DFT results

In2SnSTe2 [P3m1] was studied in PBEsol, where its lowest optical phonon at the zone centre (negative if imaginary) equals 50.91 cm⁻¹.

AlGa2PAs2 [I-4m2] ([100] axis strained uniaxially by +2%) was studied in r2SCAN, where its lowest optical phonon at the zone centre (negative if imaginary) equals 88.79 cm⁻¹, its mean electronic relative permittivity equals 9.716 and its long-wavelength refractive index (mean over directions) equals 3.117.

Cd6S5Se [C2/m] was studied in PBEsol, where its lowest optical phonon at the zone centre (negative if imaginary) equals -35.22 cm⁻¹.

Na3MoO3F3 [R3] (-4.5% equibiaxial strain in (0001)) was studied in r2SCAN, where its lowest optical phonon at the zone centre (negative if imaginary) equals 139.0 cm⁻¹, its mean electronic relative permittivity equals 2.492, its long-wavelength refractive index (mean over directions) equals 1.579 and its birefringence (extraordinary less ordinary index) equals -0.094.

ordered PbSe0.8Te0.2 [R-3m] (pressurized to 4 GPa) was studied in PET-MAD-S 1.6 (machine-learned potential), where its lowest optical phonon at the zone centre (negative if imaginary) equals 34.43 cm⁻¹.

PtSi2 [Fm-3m] was studied in vdW-DF-C09, where its lowest optical phonon at the zone centre (negative if imaginary) equals 252.4 cm⁻¹.

Mn2Fe [C2/c] was studied in r2SCAN, where its lowest optical phonon at the zone centre (negative if imaginary) equals 126.1 cm⁻¹.

Within PET-OMat-S (machine-learned potential), Hg3BeSe2Te2 [Pmm2] is found to have a lowest optical phonon at the zone centre (negative if imaginary) of 17.59 cm⁻¹.